rhombohedral YOF, point defect Gd_Y by hybrid DFT (HSE06) (remark: a charge may not be stable; the carriers may be the host's own; the host's gap may be too narrow; 4f levels left out) => (-/2-) level relative to the valence band maximum 6.31 eV, (-/2-) level's depth below the conduction band minimum 0.31 eV
2H-MoSe2, point defect B_Mo by r2SCAN+rVV10 with HSE06 band edges (remark: a lower state may be missing; this method missed its lab check) => (0/-) level relative to the valence band maximum 0.61 eV, (0/-) level's depth below the conduction band minimum 0.79 eV
Ge, point defect O_Ge, in its lowest form at each charge by DFT (r2SCAN) => (0/-) level relative to the valence band maximum 0.16 eV, dε(0/-1)/dP, referenced to the VBM 12 meV/GPa, pressure coefficient of the energy separation from the (0/-1) level up to the CBM 35 meV/GPa [experimental value: Ge (Fd-3m): defect level above the valence band = 0.3 eV (for O, acceptor (0/-), substitutional)]
β-Ga2O3 (C2/m), point defect Hg_Ga, on the Ga site with 6 O neighbours at a mean 2.00 Å, net spin 1 μB at charge 0 and 0 μB at charge -1 by DD-r2SCAN => (0/-) level relative to the valence band maximum 2.21 eV, (0/-) level's depth below the conduction band minimum 3.33 eV
quartz (SiO2) (P3_221), point defect Hg_Si, in its lowest form at each charge by DFT (r2SCAN) (remark: not checked against measurements) => (-/2-) level relative to the valence band maximum 3.20 eV, dε(-1/-2)/dP, referenced to the VBM 4 meV/GPa, pressure coefficient of the energy separation from the (-1/-2) level up to the CBM 89 meV/GPa
GaSb, point defect Ta_i by DD-RSH-CAM (remark: an unsure finite-size correction; a lower state may be missing; spin-orbit coupling matters here, and is left out; less sure for a partly filled d or f shell; a charge may not be stable; this method missed its lab check) => (+/0) level relative to the valence band maximum 0.76 eV, (+/0) level's depth below the conduction band minimum 0.26 eV, (0/-) level relative to the valence band maximum 0.96 eV, (0/-) level's depth below the conduction band minimum 0.05 eV
B-Ta2O5 (C2/c), point defect Sb_Ta by r2SCAN with HSE06 band edges + a polaron self-interaction correction (remark: the host's gap is unsure) => (+/0) level relative to the valence band maximum 0.82 eV, (+/0) level's depth below the conduction band minimum 3.92 eV
zinc-blende GeSi (F-43m), K on Ge's site by HSE06 + a hydrogenic model with r2SCAN's band mass (remark: not converged with the cell's size) => (0/-) level relative to the valence band maximum 0.03 eV, (0/-) level's depth below the conduction band minimum 1.06 eV
1T-PtSe2 (monolayer, free-standing), defect: Sb adatom by rev-vdW-DF2 (remark: such values missed their lab check) => (+/0) level relative to the valence band maximum 0.22 eV, (+/0) level's depth below the conduction band minimum 1.09 eV, CTL (+1/0) w.r.t. vacuum -5.64 eV, (0/-) level relative to the valence band maximum 0.69 eV, (0/-) level's depth below the conduction band minimum 0.62 eV, CTL (0/-1) w.r.t. vacuum -5.17 eV
O adatom on free-standing monolayer WSi2N4 by r2SCAN+rVV10 with spin–orbit coupling (remark: such values missed their lab check) => (+/0) level relative to the valence band maximum -0.58 eV, (+/0) level's depth below the conduction band minimum 2.80 eV, CTL (+1/0) w.r.t. vacuum -5.79 eV, (0/-) level relative to the valence band maximum 0.50 eV, (0/-) level's depth below the conduction band minimum 1.73 eV, CTL (0/-1) w.r.t. vacuum -4.71 eV
adsorbed Au atom on an isolated MoS2 monolayer (2H polytype) with both in-plane lattice constants expanded by 2% by r2SCAN+rVV10 with spin–orbit coupling (remark: such values missed their lab check) => (+/0) level relative to the valence band maximum 0.29 eV, (+/0) level's depth below the conduction band minimum 1.00 eV, CTL (+1/0) w.r.t. vacuum -5.72 eV, (0/-) level relative to the valence band maximum 1.65 eV, (0/-) level's depth below the conduction band minimum -0.36 eV, CTL (0/-1) w.r.t. vacuum -4.36 eV
interstitial Ru in Si-rich a-SiN:H (13 at.% H), mean over cells' lowest sites by r2SCAN+rVV10 on r2SCAN geometries (remark: not checked against measurements; the glass is a bond-switching model) => (2+/+) level relative to the valence band maximum 0.05 eV, (+/0) level relative to the valence band maximum 0.25 eV, (0/-) level relative to the valence band maximum 2.29 eV
bixbyite In2O3 (Ia-3), point defect Rh_In, in its lowest form at each charge by DFT (r2SCAN) (remark: not checked against measurements) => (2+/+) level relative to the valence band maximum 0.13 eV, dε(+2/+1)/dP, referenced to the VBM -13 meV/GPa, pressure coefficient of the energy separation from the (+2/+1) level up to the CBM 46 meV/GPa
3C-SiC (F-43m), W on Si's site by G0W0 from r2SCAN + r2SCAN relaxation energies (remark: spin-orbit coupling matters here, and is left out; less sure for a partly filled d or f shell; not converged with the cell's size; not checked against measurements) => (2+/+) level relative to the valence band maximum 1.27 eV
GaP, point defect C_Ga by G0W0 from r2SCAN + r2SCAN relaxation energies (remark: not converged with the cell's size; a charge may not be stable; not checked against measurements) => (-/2-) level relative to the valence band maximum 2.41 eV
amorphous gallium zinc oxide (Ga:Zn = 5:1 in atomic ratio) with interstitial oxygen, at a site where it rests at charge 0 as a peroxide ion, with O bonded to Ga at 1.82 Å, and O bonded to Zn at 1.92 Å, Ga at 1.92 Å by DFT (r2SCAN) (remark: a learned potential made the glass; not checked against measurements, and a related check on crystals missed; one site in one model) => (0/2-) level relative to the valence band maximum 0.71 eV
rutile MgF2 (P4_2/mnm), point defect W_Mg by r2SCAN with HSE06 band edges (remark: spin-orbit coupling matters here, and is left out; less sure for a partly filled d or f shell; an unsure finite-size correction; the carriers may be the host's own; a charge may not be stable; the host's gap may be too narrow) => (4+/3+) level relative to the valence band maximum 0.34 eV, (4+/3+) level's depth below the conduction band minimum 9.13 eV, (3+/2+) level relative to the valence band maximum 1.53 eV, (3+/2+) level's depth below the conduction band minimum 7.93 eV
alpha-GeSe, point defect Br_Se by DD-RSH-CAM (remark: a charge may not be stable; this method missed its lab check) => (+/-) level relative to the valence band maximum 1.22 eV, (+/-) level's depth below the conduction band minimum 0.07 eV
zircon-type ZrSiO4, point defect Li_i by hybrid DFT (HSE06) (remark: a lower state may be missing; the host's gap may be too narrow; this method missed its lab check) => (+/0) level relative to the valence band maximum 5.77 eV, (+/0) level's depth below the conduction band minimum 0.67 eV
corundum (Al2O3), point defect P_O by DD-RSH-CAM (remark: the host's gap may be too wide; this method missed its lab check) => (+/0) level relative to the valence band maximum 4.95 eV, (+/0) level's depth below the conduction band minimum 5.03 eV, (0/-) level relative to the valence band maximum 5.62 eV, (0/-) level's depth below the conduction band minimum 4.36 eV
Ni_Pt defect in a free-standing 1T-PtS2 monolayer by hybrid DFT (HSE06) (remark: such values missed their lab check) => (+/0) level relative to the valence band maximum -0.13 eV, (+/0) level's depth below the conduction band minimum 2.82 eV, CTL (+1/0) w.r.t. vacuum -7.15 eV, (0/-) level relative to the valence band maximum 1.76 eV, (0/-) level's depth below the conduction band minimum 0.92 eV, CTL (0/-1) w.r.t. vacuum -5.25 eV
rhombohedral Sb2Te3 (R-3m), interstitial Si by HSE06 + a hydrogenic model with r2SCAN's band mass (remark: an unsure finite-size correction; a lower state may be missing; spin-orbit coupling matters here, and is left out; this method missed its lab check) => (2+/+) level relative to the valence band maximum 0.43 eV, (2+/+) level's depth below the conduction band minimum 0.00 eV, (+/0) level relative to the valence band maximum 0.43 eV, (+/0) level's depth below the conduction band minimum 0.00 eV
Si2N2O (Cmc2_1), (F_O–V_Si) defect complex, in its lowest form at each charge by hybrid DFT (HSE06) (remark: not checked against measurements) => (-/2-) level relative to the valence band maximum 2.76 eV, dε(-1/-2)/dP, referenced to the VBM 23 meV/GPa, pressure coefficient of the energy separation from the (-1/-2) level up to the CBM 35 meV/GPa
cristobalite-like GeSe2 (#122), Gd incorporated on the Ge sublattice by DD-RSH-CAM (remark: this method missed its lab check; 4f levels left out) => (+/-) level relative to the valence band maximum 0.88 eV, (+/-) level's depth below the conduction band minimum 1.99 eV
rutile SnO2 (P42/mnm), interstitial W by hybrid DFT (HSE06) (remark: a lower state may be missing; spin-orbit coupling matters here, and is left out; less sure for a partly filled d or f shell; a charge may not be stable; the host's gap may be too narrow; the guest may have taken a host atom's site; this method missed its lab check) => (5+/4+) level relative to the valence band maximum 1.13 eV, (5+/4+) level's depth below the conduction band minimum 1.74 eV
In interstitial in a-Al2O3, mean over cells' lowest sites by HSE06 on r2SCAN geometries (remark: not checked against measurements; a learned potential made the glass) => (3+/+) level relative to the valence band maximum 2.60 eV, (+/0) level relative to the valence band maximum 4.56 eV
Hf substituting for Mo adjacent to V_Te in free-standing monolayer 2H-MoTe2 by r2SCAN+rVV10 (remark: such values missed their lab check) => (-/2-) level relative to the valence band maximum 1.14 eV, (-/2-) level's depth below the conduction band minimum 0.04 eV, CTL (-1/-2) w.r.t. vacuum -3.94 eV
h-BN, point defect W_B by DD-RSH-CAM (remark: spin-orbit coupling matters here, and is left out; less sure for a partly filled d or f shell; a charge may not be stable) => (3+/2+) level relative to the valence band maximum 0.12 eV, (3+/2+) level's depth below the conduction band minimum 6.61 eV
rutile GeO2 (P42/mnm), vacancy of O next to a vacancy of O, in its lowest form at each charge by DFT (r2SCAN) (remark: not checked against measurements) => (2+/+) level relative to the valence band maximum 2.04 eV, dε(+2/+1)/dP, referenced to the VBM 12 meV/GPa, pressure coefficient of the energy separation from the (+2/+1) level up to the CBM 39 meV/GPa
β-Si3N4, point defect Sb_N, on the N site with 3 Si neighbours at a mean 1.74 Å, net spin 1 μB at charge +1 and 0 μB at charge 0 by HISS (remark: it has rearranged away from the named sites; one charge is never the lowest (negative U); this method missed its lab check) => (+/0) level relative to the valence band maximum 2.20 eV, (+/0) level's depth below the conduction band minimum 4.42 eV
monoclinic HfO2 (P2_1/c), point defect Ir_i, in its lowest form at each charge by DFT (r2SCAN) (remark: not checked against measurements) => (+/-) level relative to the valence band maximum 3.40 eV, dε(+1/-1)/dP, referenced to the VBM -3 meV/GPa, pressure coefficient of the energy separation from the (+1/-1) level up to the CBM 8 meV/GPa
2H-WS2 (P6_3/mmc), point defect Ag_W by r2SCAN+rVV10 with HSE06 band edges (remark: less sure for a partly filled d or f shell; a lower state may be missing) => (-/2-) level relative to the valence band maximum 1.20 eV, (-/2-) level's depth below the conduction band minimum 0.38 eV